Simulation summary

a-SiO2 (4.1 OH/nm²), H2O adsorbed on a full inhibitor layer of (dimethylamino)trimethylsilane (bound by SiMe3(NMe2) + H* → SiC3H9* + C2H7N; 2.8 per nm²), 1.45 nm² surface unit cell by r2SCAN+rVV10 (remark: one patch of a glass that a learned potential made; the slab has a lower form) => adsorption-induced dipole moment per cell, positive if its positive end points away from the surface 0.06 e Å, ΔZPE for adsorption 0.08 eV, harmonic ΔS of adsorption at 250 °C and 1 bar -130 J/(mol K)
dissociation of adsorbed CH2CH(CH2)O into adsorbed CH2CHCH2 and O on Ir(111) by rev-vdW-DF2 => length of the breaking C-O bond in the transition state 1.93 Å, magnitude of the TS imaginary frequency with the slab atoms held fixed 404 cm-1, net atomic Bader charges summed over the adsorbate in the transition state -0.66 e, change in forward activation energy on including zero-point energy -0.07 eV
the gas-phase dissociation ZrBr4 → ZrBr3 + Br by CCSD(T)//ωB97X-D3(BJ) (remark: not checked against measurements) => ΔE_diss(0 K) 4.19 eV
neutral Rb atom interacting with a neutral Os atom in vacuum, classical trajectories on the repulsive branch of the lowest potential curve found, Rb impinging on stationary Os, laboratory impact energy by scalar-relativistic r2SCAN (remark: not checked against measurements) => cross-section for nuclear stopping at an energy of 145 eV 309 eV Å², cross-section for nuclear stopping at an energy of 435 eV 606 eV Å², cross-section for nuclear stopping at an energy of 1449 eV 1150 eV Å², cross-section for nuclear stopping at an energy of 4348 eV 1910 eV Å²
anatase-type TiO2 containing 1 interstitial H and 1 Ti-site La for every 16 formula units, lowest arrangement found, stress-free, space group Pm, the ideal anatase cell's axes a ≤ b, single domain at 0 K and fixed strain by DFT-PBEsol (remark: the same calculation in r2SCAN+rVV10 missed its lab check) => effective k value along b over ±1 MV/cm 53.8, field-induced polarization along b at 1 MV/cm 4.67 μC/cm², energy stored per unit volume in a 1 MV/cm field parallel to b 2.31 J/cm³
short-circuited Mo(110)/Hf0.5Zr0.5O2(001)/Mo(110) capacitor with a polar Pca2_1 film, 8 cation planes thick, ordered alloy, bcc Mo strained to fit the film, abrupt single-domain model, polarization counted from cubic fluorite, with 1/2 O removed and 1/2 N added for each outermost cation at its top interface, polarized away from the top interface by LDA on r2SCAN+rVV10 geometries (remark: not checked against measurements) => through-thickness electric field in the film (positive along P, negative against it) -0.5 MV/cm
dinickel silicide (space group Pnma, No. 62), randomly distributed substitutional Ni on Si sites, defect-to-lattice-site ratio 6.2:100, corresponding to 19% of the silicon positions by DFT-PBEsol => smallest nearest-neighbour separation between silicon atoms 2.79 Å, shortest Si–Ni distance 2.24 Å, smallest nearest-neighbour separation between nickel atoms 2.33 Å
atomic H adsorbed on Al-terminated θ-CuAl2(001) precovered with 4.1 CH3 per nm², 1.46 nm² surface supercell by rev-vdW-DF2 (remark: the surface itself rearranges) => minimum bond length from adsorbed-species hydrogen to surface aluminum 1.65 Å
clean (0001) facet of Ru, reaction Hf(NMe2)4 → Hf(NMe2)3* + NMe2* (Hf(NMe2)4 = tetrakis(dimethylamido)hafnium) at a full inhibitor layer of 2,2,6,6-tetramethyl-3,5-heptanedione (enol) (bound by Hthd → C11H19O2* + ½ H2; 1.9 per nm²), at a gas pressure of 10 Pa, in a 1.57 nm² simulation cell by transition-state theory on rev-vdW-DF2//r2SCAN+rVV10 (remark: not checked against measurements; from a constrained structure, not a true saddle; with estimated vibrations) => log10 of the first-order rate constant for reaction of the adsorbed species, in s⁻¹, at 250 °C -39.7
gaseous RhH(CO)2, name: dicarbonylhydridorhodium by ωB97M-V//ωB97X-D3(BJ) => ΔE for cation relaxation from the neutral equilibrium structure -0.29 eV, ΔE_relax (anion, neutral geometry → anion geometry) -0.19 eV
a single Ru adatom on Ta(110) under 3% of biaxial compression by transition-state theory on r2SCAN+rVV10 (remark: not checked against measurements) => hopping rate per path in the easiest direction at 25 °C 34 s⁻¹, hopping rate per path in the easiest direction at 100 °C 4800 s⁻¹, hopping rate per path in the easiest direction at 250 °C 1.4e+06 s⁻¹, hopping rate per path in the easiest direction at 400 °C 3.1e+07 s⁻¹
elementary step HCHO* → HCO* + H* on the Si-terminated (011) surface of PtSi (axes b < a < c) by RPBE//rev-vdW-DF2 (remark: not checked against measurements) => reaction energy relative to isolated adsorbed species, without coadsorbate interactions 0.58 eV
the gas-phase dissociation GaMe(NiPr2) → Ga(NiPr2) + CH3 by PBE0-D3(BJ)//ωB97X-D3(BJ) (remark: not checked against measurements) => ΔE_diss(0 K) 1.07 eV
Pca2₁ HfO2 with 6.25% Dy on cation sites, compensated by vacancies on 1.56% of O sites, stress-free, one Hf30Dy2O63 SQS, homogeneous ferroelectric reversal, oxygen shifting across the cation planes via the Pbcm phase by DFT (LDA) (remark: not checked against measurements) => polarisation switching barrier 160.7 meV per formula unit, reaction energy of polarization switching, E_final − E_initial, without dopant rearrangement 2.9 meV per formula unit, P_sp (half the switching charge along c) 66.8 μC/cm²
CaIrIn4 (space group Pmma, No. 51), crystal structure from r²SCAN, cell edges b, c, a in order of increasing length by r2SCAN + SOC + Boltzmann transport with a constant mean free path (remark: not checked against measurements) => orbital MR (B ⊥ I, Bλ = 100 T nm, three-axis average) 1.8 %, orbital MR (B ⊥ I, Bλ = 1000 T nm, three-axis average) 51 %, longitudinal orbital MR ratio [ρ(B) − ρ(0)]/ρ(0) at Bℓ = 100 T nm, three-axis mean 0.38 %, longitudinal orbital MR ratio [ρ(B) − ρ(0)]/ρ(0) at Bℓ = 1000 T nm, three-axis mean 8.3 %
t-phase ZrO2 (P42/nmc) doped with 3.12% Ga (cation-site basis) and 1.56% F (anion-site basis), unstressed, disorder represented by a single Zr31GaO63F quasirandom cell by DFT (r2SCAN) (remark: not checked against measurements) => calculated band-gap energy (counting any defect levels) 4.6 eV
oxygen vacancy (V_O) in amorphous indium gallium zinc oxide with In:Ga:Zn = 2:1:1, 171-atom cell, configuration 2 by HISS + transition-state theory with r2SCAN prefactors (remark: a learned potential made the glass; not checked against measurements; corrected for the glass's own relaxation) => log10 of the defect diffusivity in cm²/s, charge +2, 100 °C -13.7, log10 of the defect diffusivity in cm²/s, charge +2, 200 °C -11.1, log10 of the defect diffusivity in cm²/s, charge +2, 300 °C -9.5, log10 of the defect diffusivity in cm²/s, charge +2, 400 °C -8.5
amorphous SiO2 on amorphous InGaZnO4, O atom (bonded to 2 Ga at 1.84 to 1.85 Å and 1 In at 2.37 Å; 1.9 Å from the defect's centre; 3.8 Å into the amorphous InGaZnO4 from the interface) at a Ga vacancy with added H (charge 0; 2.8 Å into the amorphous InGaZnO4 from the interface) in a stack by hybrid DFT (HSE06) (remark: one small model of the interface; includes a wider rearrangement of the stack) => ground-state intrinsic atomic orbital (IAO) charge on the oxygen atom -0.81 e
gaseous SnMe3(OEt) by PBE0-D3(BJ) => d(Sn-C), centre to ligand 2.142 Å, d(Sn-O), centre to ligand 1.985 Å, intrinsic atomic orbital partial charge on the central tin 1.38 e, net atomic charge of the central tin atom by Bader partitioning 1.81 e
WHCl4⁻ + H dissociation channel of isolated WH2Cl4⁻ by ωB97M-V//ωB97X-D3(BJ) (remark: not checked against measurements) => dissociation energy at 0 K 2.18 eV
amorphous In-Ga oxide (In:Ga = 1:5), O atom (bonded to 1 In and 2 Ga; 3.52 Å from the defect) at an O vacancy holding one H (charge -1; as H on metal; the missing O was bonded to 3 Ga; nearest metals Ga at 1.9 Å, Ga at 2.0 Å, Ga at 2.6 Å, Ga at 3.2 Å and Ga at 3.4 Å) by DFT (r2SCAN) (remark: such values missed their lab check; a learned potential made the glass; metals trap two of the electrons, and in HSE06 such forms are almost never as stable as charge +1; the sign means little, as η is near 1) => nuclear quadrupole coupling constant C_Q of ¹⁷O 4.59 MHz, electric-field-gradient (EFG) asymmetry η 0.98
a-InGaZnO (In:Ga:Zn = 1:1:4), O atom (bonded to 1 Ga and 2 Zn; 2.46 Å from the defect) at interstitial H (charge -1; as H on metal; nearest metals Ga at 1.5 Å, Ga at 2.3 Å, Zn at 2.5 Å, Zn at 3.0 Å and Ga at 3.1 Å) by DFT (r2SCAN) (remark: such values missed their lab check; a learned potential made the glass; usually not the lowest form at this charge; the sign means little, as η is near 1) => nuclear quadrupole coupling constant C_Q of ¹⁷O 3.78 MHz, electric-field-gradient (EFG) asymmetry η 0.97
sinoite (disilicon dinitride oxide), point defect Zn_Si, charge 0, spin 1, about C1 symmetry, nucleus: Si with 1 O at 1.61 Å and 3 N at 1.71 to 1.73 Å, 1.73 Å from the atom with the most spin by hybrid DFT (HSE06) (remark: the isotropic part lacks core polarization) => ²⁹Si principal hyperfine coupling constant (smallest in magnitude) 15.3 MHz, ²⁹Si A-tensor principal component of second-largest magnitude 15.6 MHz, largest-magnitude principal value of the ²⁹Si hyperfine tensor 16.0 MHz
normal Zn-O bond near the interface of a-Al2O3 on a-InGaZn4O7, 0.2 Å into the amorphous Al2O3 from interface 1, total charge 0, reaction: Zn-O + H2O → Zn-OH + H-O by r2SCAN+rVV10 + transition-state theory with a kT/h prefactor (remark: one path at one site in one model; not checked against measurements) => log10(k_f/s⁻¹) with zero-point energy correction at 125 °C -4.4, log10(k_f/s⁻¹) with zero-point energy correction at 400 °C 2.9, log10 k_−1 (k_−1 in s⁻¹, reverse step, ZPE-corrected) at 125 °C -2.9, log10 k_−1 (k_−1 in s⁻¹, reverse step, ZPE-corrected) at 400 °C 3.8
bare buckled-dimer Ge(100), p(2×2) cell, following chlorine adsorption to 6.3 × 10¹⁴ cm⁻², removal of one surface atom as GeCl2(g), surface unit cell of 1.28 nm² by rev-vdW-DF2//r2SCAN+rVV10 (remark: not checked against measurements; an upper bound) => removal energy at the easiest site found, with any ligands taken from the surface 2.63 eV
MoOCl4/AlH3(N(CH3)3) thermal ALD process for Mo on Mo(110), doses: 10 Pa for 2 s then 100 Pa for 10 s, with 5 s purges by a mean-field microkinetic model on RPBE//rev-vdW-DF2 (worse than guessing on published processes) (remark: this model missed its lab check; saturation is unsure, as dense layers rebuild the surface; no growth of Mo, with solid Al2O3 favoured; that may be false, as this functional puts deposition too far uphill; the co-reactant alone keeps depositing its own metal) => net Mo GPC at 300 °C 0.00 atoms/nm², net Mo GPC at 400 °C 0.00 atoms/nm²
alpha-aluminium oxide (space group R-3c, No. 167), point defect Co_i, ground-state configuration along the migration path by DFT (r2SCAN) (remark: not checked against measurements) => V_rel (q = +1, E_F = VBM) 10.4 Å^3, relaxation volume in charge state +1 with the Fermi level at the conduction band minimum 18.4 Å^3
the aqueous cleavage of the Si-F bond of Si(SiH3)3-F (a cluster model of silicon after a halogen's etch) by water (helped by H3PO4), 3 further explicit waters, etchant at 1 mol/L, direct path with no adduct by PBE0-D3(BJ)/SMD//B3LYP-D4 (remark: this method missed its lab check; the change with temperature is unreliable) => base-10 logarithm of the per-bond Eyring rate in s⁻¹ at 80 °C and an etchant concentration of 1 mol L⁻¹ 0.2, base-10 logarithm of the per-bond Eyring rate in s⁻¹ at 160 °C and an etchant concentration of 1 mol L⁻¹ 0.6
β-Si3N4 (0001) surface with NH2 and NH densities of 6.0 and 6.0 nm⁻², respectively, reaction N-AlEt2* + NH3 → N-AlEt(NH2)* + C2H6 (co-reactant's ligand exchange; following N-H* + AlEt3 → N-AlEt2* + C2H6; the grafted Al is bonded to one N and two NH2 of the surface), surface cell area 1.50 nm² by rev-vdW-DF2//r2SCAN+rVV10 (remark: r2SCAN+rVV10 missed its lab check on barriers; a higher saddle may lie on the way; a lower path may exist) => barrier height referenced to the adsorbed state 1.64 eV, energy of the transition state above the separated reactants 1.33 eV, backward barrier from the adsorbed products 2.51 eV
SiMe3(NMe2) adsorbed on Si(100)-(2×1), with one F on each dimer atom, molecular adsorption, coverage 0.85 nm⁻² by r2SCAN+rVV10 => min. d(N–Si), adsorbate N to surface Si 2.00 Å, largest-magnitude change in Si-N bond length on adsorption (signed) 0.152 Å, largest-magnitude change in C-N bond length on adsorption (signed) 0.047 Å, largest-magnitude change in Si-C bond length on adsorption (signed) -0.014 Å
a-InGaZnO (In:Ga:Zn = 3:1:1), In atom (neighbours O at 2.09, 2.11, 2.13 and 2.13 Å; nearest metal Ga at 3.39 Å; 2.12 Å from the defect) at an O vacancy (charge +1; the missing O was bonded to 3 In; nearest metals In at 2.1 Å, In at 2.1 Å, In at 2.1 Å, Ga at 3.5 Å and In at 3.8 Å) by DFT (r2SCAN) (remark: not checked against measurements; a learned potential made the glass; this method's Ga and In couplings were 30 to 70% too small in two measured radicals; the isotropic part lacks core polarization; this form is never the stable one in HSE06) => A_iso(¹¹⁵In) 544 MHz, smallest-magnitude principal value of the ¹¹⁵In hyperfine tensor 519 MHz, principal value of A(¹¹⁵In) with the second-largest magnitude 524 MHz, strongest principal hyperfine coupling to the indium-115 nucleus 590 MHz
gas-phase NH3 activation by Co(CH2CHCH2)(CO)2 through oxidative addition to yield CoH(CH2CHCH2)(NH2)(CO)2 by ωB97M-V//ωB97X-D3(BJ) (remark: this method missed its lab check on activation energies) => activation enthalpy at 298 K relative to the separated reactants on the singlet surface 141.3 kJ mol⁻¹